Zn2GeSiN4 (space group I-42m), -3% uniaxial strain along [001], other dimensions held | evGW0@r2SCAN | theoretical smallest direct gap 3.815 eV
ScNbMoGa (space group P4mm, tetragonal), +1% biaxial strain in the (110) plane | PET-OMat-S (machine-learned potential) (remark: without LO-TO splitting) | top optical phonon 246 cm-1
Pb4SSe2Te (space group Cmmm) | GGA-PBEsol | shear modulus (Hill average) 29.28 GPa | Young's modulus (Hill average) 74.03 GPa | Poisson's ratio (Hill average) 0.264 | longitudinal speed of sound in a polycrystal 3.330 km/s | transverse speed of sound in a polycrystal 1.885 km/s | elastic Debye temperature 203.4 K
CaNi₂Al (space group R3̄m, rhombohedral) | GGA-PBEsol (remark: without LO-TO splitting) | top optical phonon 375 cm-1
RbGaC₂O₆ (space group R3̄, rhombohedral) | r²SCAN (remark: without LO-TO splitting) | top optical phonon 1420 cm-1
Ba2SrZnS4 (space group P2/m) | evGW@r2SCAN | theoretical band gap 3.13 eV
NbIrCo2 (space group P4/mmm) | LDA | lowest optical phonon at the zone centre (negative if imaginary) 149.8 cm⁻¹
Ti₆Ga₂C (space group P4/mmm, tetragonal) | HSE12s | density of states within about 0.2 eV of the Fermi level 0.681 states/eV per atom
ScCo₂BSi (space group I4mm, tetragonal) | HSE | density of states within about 0.2 eV of the Fermi level 0.259 states/eV per atom | shear modulus (Hill average) 133.4 GPa | Young's modulus (Hill average) 325.1 GPa | elastic constant C11 376.4 GPa | elastic constant C12 113.3 GPa | elastic constant C13 117.0 GPa
KZnSb (space group P6₃/mmc, hexagonal) | HSE (remark: doubtful: it includes the strain energy of another functional's geometry) | energy of formation -0.49 eV/atom
Ni₄LiSb (space group C2/m, monoclinic) | GGA-PBEsol (remark: without LO-TO splitting) | top optical phonon 502 cm-1
CdSn₄Te₅ (space group I4/mmm, tetragonal) | PET-OMat-S (machine-learned potential) | shear modulus (Hill average) 20.43 GPa | Young's modulus (Hill average) 52.41 GPa | elastic constant C11 64.13 GPa | elastic constant C12 39.43 GPa | elastic constant C13 15.13 GPa | elastic constant C33 93.89 GPa
Hf₄AlSnC₂ (space group P6̄m2, hexagonal) | LDA | density of states within about 0.2 eV of the Fermi level 0.294 states/eV per atom
Sr₂NiSi₃ (space group Pmm2, orthorhombic) | LDA | energy of formation -0.56 eV/atom
Sc₅Nb₂O₁₂ (space group C2/m, monoclinic) | r²SCAN | energy of formation -3.45 eV/atom
ScInSb₂Se₆ (space group Pm, monoclinic) | r2SCAN+D3(BJ) | mean distance from Sc to its 6 nearest neighbours 2.733 Å | mean distance from In to its 6 nearest neighbours 2.785 Å